Task: estimate the PET-OMat-S (machine-learned potential) result for TaVS5 (space group Pm).
Answer: volume 21.7 Å³/atom